## W2Ta2C3 [C2/m]
PBEsol results
density of states within about 0.2 eV of the Fermi level: 0.334 states/eV per atom
shear modulus (Hill average): 172.8 GPa
Young's modulus (Hill average): 438.4 GPa
Poisson's ratio (Hill average): 0.269
longitudinal speed of sound in a polycrystal: 5.905 km/s
transverse speed of sound in a polycrystal: 3.320 km/s

## tetragonal Ru5Pt4 [I4/mmm, no. 139], uniaxially strained by +1% along [110]
HSE06 results
density of states within about 0.2 eV of the Fermi level: 0.569 states/eV per atom
energy relative to the unstrained cell: 1.738 meV/atom
uniaxial stress, positive in tension: 4.018 GPa

## trigonal CaLaCu2Pb2 [P-3m1, no. 164]
LDA results
density of states within about 0.2 eV of the Fermi level: 0.511 states/eV per atom

## tetragonal ScTa4Fe5 [P4/mmm, no. 123]
TPSS results
density of states within about 0.2 eV of the Fermi level: 0.664 states/eV per atom
spin polarisation near the Fermi level: 66.68 %
largest spin moment on one atom: 1.309 μB

## rhombohedral Au4B [R-3m, no. 166], (0001) plane strained biaxially by -2.4%, remaining dimensions unchanged
LDA results
density of states within about 0.2 eV of the Fermi level: 0.339 states/eV per atom

## monoclinic MgLaCu [C2/m, no. 12], at 2 gigapascals
BEEF-vdW results
density of states within about 0.2 eV of the Fermi level: 0.937 states/eV per atom

## La2CuAu3Sn4 [P-4m2], +0.8% biaxial strain in the (110) plane
PBEsol results
density of states within about 0.2 eV of the Fermi level: 0.403 states/eV per atom
energy relative to the unstrained cell: 1.121 meV/atom
mean in-plane stress, positive in tension: 1.050 GPa

## trigonal Zr2TiSe6 [P-31m, no. 162]
rev-vdW-DF2 results
density of states within about 0.2 eV of the Fermi level: 0.171 states/eV per atom

## monoclinic Zr2InTe4 [P2/m, no. 10]
PBEsol results
density of states within about 0.2 eV of the Fermi level: 0.470 states/eV per atom
shear modulus (Hill average): 18.67 GPa
Young's modulus (Hill average): 45.98 GPa
Poisson's ratio (Hill average): 0.231
longitudinal speed of sound in a polycrystal: 2.975 km/s
transverse speed of sound in a polycrystal: 1.759 km/s

## Sr2RuAlS6 [Fm-3m]
r2SCAN results
density of states within about 0.2 eV of the Fermi level: 0.929 states/eV per atom

## orthorhombic Au4AgSb [Cmmm, no. 65]
HSE06 results
remark: doubtful: the k-mesh, or the interpolation on it, may be too coarse
density of states within about 0.2 eV of the Fermi level: 0.239 states/eV per atom

## monoclinic V2MnSn5Si [C2, no. 5]
SCAN results
density of states within about 0.2 eV of the Fermi level: 0.509 states/eV per atom
spin polarisation near the Fermi level: -7.24 %
largest spin moment on one atom: 3.634 μB

## monoclinic Ni3InSn3 [Cm, no. 8]
PBEsol results
density of states within about 0.2 eV of the Fermi level: 0.483 states/eV per atom

## 1T-VSe2 [P-3m1, no. 164], at 0.5 gigapascals
HSE06+D3(BJ) results
density of states within about 0.2 eV of the Fermi level: 0.195 states/eV per atom
spin polarisation near the Fermi level: 75.88 %
largest spin moment on one atom: 1.274 μB

## trigonal RuNi4Al5 [P3m1, no. 156], at 2 gigapascals
r2SCAN results
density of states within about 0.2 eV of the Fermi level: 0.628 states/eV per atom

## V2NbCo3 [P4/mmm]
r2SCAN results
remark: doubtful: it relaxed to a cell whose proportions differ from the given one's by over 8%
density of states within about 0.2 eV of the Fermi level: 0.531 states/eV per atom
spin polarisation near the Fermi level: 54.00 %
shear modulus (Hill average): 90.75 GPa
Young's modulus (Hill average): 236.7 GPa
elastic constant C11: 294.0 GPa
elastic constant C12: 139.6 GPa

## tetragonal TaNbCo4Mo2 [P-4m2, no. 115]
r2SCAN results
remark: doubtful: a missing or small moment may come from starting with too little spin, or none
density of states within about 0.2 eV of the Fermi level: 1.277 states/eV per atom

## trigonal Zr3SSe3Te2 [P3m1, no. 156], +1.2% equibiaxial strain in (0001)
LDA results
density of states within about 0.2 eV of the Fermi level: 0.234 states/eV per atom

## monoclinic Sr2Cu6Sn [C2/m, no. 12]
PBEsol results
density of states within about 0.2 eV of the Fermi level: 0.414 states/eV per atom

## cubic Ni2CoSn [F-43m, no. 216]
rev-vdW-DF2 results
density of states within about 0.2 eV of the Fermi level: 1.502 states/eV per atom
mean Fermi velocity: 1.850 10⁵ m/s
spin polarisation near the Fermi level: -49.42 %
largest spin moment on one atom: 0.655 μB

## tetragonal HgGeBi2 [I-42d, no. 122], uniaxially strained by -1.6% along [110]
mBEEF results
density of states within about 0.2 eV of the Fermi level: 0.177 states/eV per atom

## cubic CsKUBr6 [F-43m, no. 216]
PBEsol results
remark: doubtful
density of states within about 0.2 eV of the Fermi level: 1.118 states/eV per atom
spin polarisation near the Fermi level: 100 %

## tetragonal V2Sb [I4/mmm, no. 139]
HSE06 results
density of states within about 0.2 eV of the Fermi level: 0.654 states/eV per atom
mean Fermi velocity: 5.238 10⁵ m/s

## monoclinic YHfFe2CGe2 [Cm, no. 8], at 2.5 gigapascals
WC results
density of states within about 0.2 eV of the Fermi level: 0.510 states/eV per atom